## trigonal N$_{4}$Sc$_{2}$Sn$_{3}$ (P$\bar{3}$m1, #164)
vdW-DF3-opt1 results
density of states within about 0.2 eV of the Fermi energy: 0.140 states/eV per atom

## tetragonal AsLuSb (P4/nmm, #129), in the unit cell of CeAsSb
PBEsol results
remark: doubtful
density of states within about 0.2 eV of the Fermi energy: 0.646 states/eV per atom

## monoclinic Ag$_{2}$Cu$_{2}$Pt$_{3}$ (C2/m, #12)
LDA results
density of states within about 0.2 eV of the Fermi energy: 0.597 states/eV per atom

## hexagonal Al$_{3}$Hf$_{3}$Hg$_{2}$Ir (P$\bar{6}$2m, #189), at 12 GPa
PBEsol results
density of states within about 0.2 eV of the Fermi energy: 0.325 states/eV per atom

## tetragonal Au$_{3}$Mg (I4/mmm, #139), under uniaxial strain of +2% in the [001] direction, other dimensions fixed
AM05 results
density of states within about 0.2 eV of the Fermi energy: 0.304 states/eV per atom
average Fermi velocity: 11.34 10⁵ m/s

## monoclinic NbS$_{6}$TiV (Cm, #8), uniaxial strain ∥ [010]: -0.75%
r²SCAN+D3(BJ) results
density of states within about 0.2 eV of the Fermi energy: 0.189 states/eV per atom
spin polarization near the Fermi level: 57.21 %
highest spin moment of any atom: 1.234 Bohr magnetons

## rhombohedral CdCu$_{2}$Sc$_{4}$Zn (R$\bar{3}$m, #166)
PBEsol results
density of states within about 0.2 eV of the Fermi energy: 0.883 states/eV per atom

## Ni4GaSn2Sb (I4/mmm)
r²SCAN+rVV10 results
density of states within about 0.2 eV of the Fermi energy: 0.633 states/eV per atom

## tetragonal Ge$_{2}$IrNi$_{2}$Ti (P4mm, #99)
HSE06 results
density of states within about 0.2 eV of the Fermi energy: 0.730 states/eV per atom
stiffness matrix element C11: 220.3 GPa
stiffness matrix element C12: 170.0 GPa
stiffness matrix element C13: 188.2 GPa
stiffness matrix element C33: 262.6 GPa
stiffness matrix element C44: -122.8 GPa

## tetragonal Ag$_{2}$CaSi$_{2}$ (I4/mmm, #139), -1.2% (100) biaxial strain
vdW-DF-C09 results
density of states within about 0.2 eV of the Fermi energy: 0.272 states/eV per atom
strain energy per atom: 2.966 meV atom⁻¹
⟨σ$_{∥}$⟩ (tension positive): -2.194 GPa

## tetragonal CrPd$_{6}$Pt (P4/mmm, #123)
MS-B86bl results
density of states within about 0.2 eV of the Fermi energy: 1.304 states/eV per atom
spin polarization near the Fermi level: 36.75 %
highest spin moment of any atom: 3.103 Bohr magnetons

## orthorhombic Fe$_{4}$GaV$_{3}$ (Pmmm, #47)
rVV10 results
density of states within about 0.2 eV of the Fermi energy: 0.935 states/eV per atom
spin polarization near the Fermi level: 55.77 %
isotropic shear modulus μ (Hill approximation): 86.49 GPa
modulus of elasticity (Hill average): 228.7 GPa
highest spin moment of any atom: 1.225 Bohr magnetons
magnetocrystalline anisotropy energy (positive for an easy axis): -0.005 meV atom⁻¹

## orthorhombic Cd$_{2}$SeSnTe$_{2}$ (Immm, #71)
r2SCAN results
density of states within about 0.2 eV of the Fermi energy: 0.228 states/eV per atom

## tetragonal Al$_{3}$Co$_{3}$Ni$_{2}$Ti$_{2}$ (P4mm, #99), uniaxial strain ∥ [100]: +4.5%
MS0 results
density of states within about 0.2 eV of the Fermi energy: 0.449 states/eV per atom
spin polarization near the Fermi level: 38.20 %
highest spin moment of any atom: 1.328 Bohr magnetons

## tetragonal CoMn$_{5}$Pd$_{3}$Pt (P4mm, #99)
HSE06 results
density of states within about 0.2 eV of the Fermi energy: 0.161 states/eV per atom
spin polarization near the Fermi level: 8.54 %
highest spin moment of any atom: 4.357 Bohr magnetons

## cubic CrRh$_{3}$ (Pm$\bar{3}$m, #221), +1% (001) biaxial strain
LDA results
density of states within about 0.2 eV of the Fermi energy: 0.909 states/eV per atom
average Fermi velocity: 4.879 10⁵ m/s
spin polarization near the Fermi level: 39.76 %
highest spin moment of any atom: 1.389 Bohr magnetons
magnetocrystalline anisotropy energy (positive for an easy axis): -0.005 meV atom⁻¹
MAE per unit volume (positive for easy-axis anisotropy): -0.065 MJ/m³